According to PBEsol, a neutral vacant O site (Va_O) (next to 2 Nb) in tetragonal Sr2NbTiO6 (P4/mmm) (30-atom cell, from the pure elements) has a ΔEf of 6.35 eV. According to r²SCAN, a neutral O vacancy in stishovite (SiO2) (P42/mnm) (24-atom cell, Si-rich) has a ΔEf of 2.60 eV. At the optB88-vdW level, a 2D form of CdI2-type HfS2 (4 layers) shows a valence band maximum below the vacuum level of 6.55 eV. At the PBE+D3(BJ) level, triclinic Zn3CdHg2S6 (P1) shows a calculated band-gap energy of 0.93 eV. At the PBEsol level, Zn replacing Ga (Zn_Ga) (next to 3 As and 1 P) in trigonal Ga3PAs2 (P3m1) (1 in 12) shows an energy of substitution of 0.70 eV. According to PBE, Mg replacing Ga (Mg_Ga) in trigonal In3GaN4 (P3m1) (1 in 4) has an energy of substitution of 0.35 eV. According to HSE06, In replacing Cd (In_Cd) (site 2 of 2) in trigonal CdZn2Se3 (P3m1) (1 in 6) (remark: doubtful) has a net spin magnetic moment per cell of 0.500 Bohr magnetons and a maximum site-projected spin moment of 0.105 Bohr magnetons. According to PBEsol, hexagonal V2WC3 (10-10) (P-62c) (12.8 Å film) has an average nearest-neighbor distance of 2.061 Å, a slab thickness d between the centres of the outermost atoms of 11.16 Å and a minimum interatomic distance of 1.904 Å. According to LDA, Sn2S2SeTe (P3m1) (under +1% of biaxial strain in the (0001) plane (on the ordered crystal's own axes)) has a mean density of states in a window of roughly ±0.4 eV centred on EF of 0.247 states/eV per atom. At the PBEsol level, Lu replacing Ba (Lu_Ba) in cubic BaTaO3 (Pm-3m) (1 in 8) (remark: doubtful: it includes the strain energy of another functional's geometry) shows an energy of substitution of 2.93 eV. At the r²SCAN level, a 2D form of NiPSe2S (remark: not the ground state) shows a conduction band minimum below the vacuum level of 4.74 eV. According to PBEsol, P replacing C (P_C) (next to 2 Hf and 4 Ta) in cubic HfTa3C4 (Pm-3m) (1 in 16) has a mean density of states in a window of roughly ±0.4 eV centred on EF of 0.313 states/eV per atom. According to MS2, B2 MgAu has a mean density of states in a window of roughly ±0.4 eV centred on EF of 0.278 states/eV per atom. At the PW91 level, cubic In2Cu (Fm-3m) (remark: doubtful) shows a mean density of states in a window of roughly ±0.4 eV centred on EF of 0.342 states/eV per atom. According to HSE03, a 2D form of trigonal Sc2Ge2S5 (P-3m1) (2 layers) has a valence band maximum below the vacuum level of 6.15 eV. At the PET-OMat-S+D3(BJ) (machine-learned potential) level, a neutral vacant H site (Va_H) (site 1 of 2) in α-LiH2N (64-atom cell, from the pure elements) shows a ΔEf of 2.40 eV. At the PBEsol+D3 level, monoclinic BaNCSCl (010) (P21/m) (9.3 Å film) shows a conduction band minimum below the vacuum level of 1.72 eV. In experiments on SrS (Fm-3m), the band gap is 4.1 eV (298 K). At the HSE06@PBE level, rocksalt SrS (Fm-3m) shows a calculated band-gap energy of 3.48 eV. According to PBE, the (010) surface of BaH2 (Pnma) (6.2 Å film) has a valence band maximum below the vacuum level of 3.57 eV. At the PW91 level, rhombohedral W6Mo (11-20) (R-3) (6.0 Å film) shows an E_vac − EF of 4.08 eV. According to PBEsol, cubic Li2BaCaH6 (Fm-3m) (remark: doubtful: the cell and its end members may not have kept one structure) has a mixing enthalpy with respect to Pm-3m LiBaH3 and Pm-3m LiCaH3 of 24.07 meV per atom. At the r²SCAN level, Zn replacing Cu (Zn_Cu) (site 3 of 3) in trigonal AuCuSn2 (P3m1) (1 in 9) (remark: doubtful: it includes the strain energy of another functional's geometry) shows an energy of substitution of 0.10 eV. At the PET-OMat-S (machine-learned potential) level, monoclinic HfZr2Ti2N5 (C2/m) shows an incompressibility of 238 GPa. According to PBEsol, orthorhombic IrPtSi2 (Pmn21) has a lattice constant a of 3.543 Å, a b of 5.427 Å, a unit-cell edge length c of 6.031 Å, a ρ_calc of 12.70 g/cm³, an average nearest-neighbor distance of 2.404 Å and a minimum interatomic distance of 2.402 Å.